First-principles data

Calculations on the P21/c monoclinic phase of ZrO2 with Ce dopants occupying 12.5% of cation sites (clamped to the polar phase's (111) plane at +2% biaxial strain, in its own lowest orientation, one quasi-random Zr28Ce4O64 cell) with HSE06 on r2SCAN+rVV10 geometries (remark: not checked against measurements) yield a total energy relative to the ferroelectric orthorhombic (Pca2_1) film of 1.6 meV per formula unit.
Calculations on pyridine adsorbed on bare anatase TiO2(001) (coverage 0.78 per nm², intact) with r2SCAN+rVV10 (remark: the real surface's reconstruction is left out; the surface is metastable, as it has a lower form; a bond of the surface opens) yield a deformation energy of the surface of 0.55 eV, a deformation energy of the adsorbate of 0.03 eV, an interaction energy of adsorbate and substrate frozen in their adsorbed geometries of -2.13 eV and a ΔE_c,nl on adsorption (nonlocal dispersion term) of -0.25 eV.
With HSE06 hybrid DFT, we obtain for Ga on Sb's site in zinc-blende GaSb in F-43m (net spin 0 μB at charge 0 and 1 μB at charge -1) (remark: the spin is unsure; depends on the cell's size; such barriers missed their lab check, and real ones can be far lower) a Marcus barrier for hole capture in charge state -1 of 0.04 eV.
Calculations on a B interstitial defect (B_i) in beta-silicon nitride with r2SCAN meta-GGA (remark: the spin is unsure; a lower state may be missing) yield a no. of unpaired electrons for defect charge -4 of 1 and an on-site magnetic moment of B in the -4 charge state, integrated over the PAW sphere of 0.31 μ_B.
Calculations on COOH adsorbed on Ir(111) precovered with 1.9 (EtCp) per nm² (1.61 nm² cell) with optB88-vdW//rev-vdW-DF2 (remark: the same calculation in rev-vdW-DF2 missed its lab check on clean surfaces) yield a ΔE_form with H2O, CH4 and H2 gases as the energy reference of 0.96 eV.
With HSE06 hybrid DFT, we obtain for the Ta-La pair (Ta_Hf–La_Hf) in ordered Hf0.5Zr0.5O2 in Pc, No. 7 (polar orthorhombic phase, Hf and Zr in alternate (001) planes, charge +1, spin 1/2, about C1 symmetry, nucleus: Ta with 7 O at 1.87 to 2.27 Å, part of the defect, 3.75 Å from the atom with the most spin) (remark: transition-metal guests' couplings missed their lab check; a lower, rearranged state exists; the PAW potential made test molecules' isotropic parts too large; the isotropic part lacks core polarization; in a test radical the isotropic part was over 25% off the all-electron value) a principal ¹⁸¹Ta HFCC (lowest in magnitude) of -0.23 MHz, an A(¹⁸¹Ta) principal component (intermediate in magnitude) of -0.37 MHz and a tantalum-181 principal hyperfine parameter of greatest magnitude of -0.67 MHz.
Calculations on the etch step *HfF4 + *O + HF(g) + HF(g) → *HfF4-F + *O-H + HF(g) (HF splitting its H-F bond over HfF4 and O, with a second HF as the proton's relay) on F-covered monoclinic HfO2(-111), 18.3 F atoms/nm² (at a site where one Hf atom starts bonded to O at 1.96, O at 1.98, O at 2.22, F at 2.01, F at 2.05, F at 2.14, F at 2.34 Å, 1.31 nm² cell) with rev-vdW-DF2//r2SCAN+rVV10 (remark: not checked against measurements; the product is barely a minimum; the surface is metastable, as it has a lower form) yield a reaction energy from the separated reactants to the adsorbed products, before desorption of 0.25 eV.
With DD-r2SCAN, we obtain for substitutional Ge on the Zn site (Ge_Zn) in zinc-blende ZnTe (net spin 0 μB at charge +2 and 1 μB at charge +1) (remark: from an extrapolated curve; such barriers missed their lab check, and real ones can be far lower) a classical electron trapping barrier from configuration-coordinate potential energy curves, defect charge +2 before capture of 2.10 eV.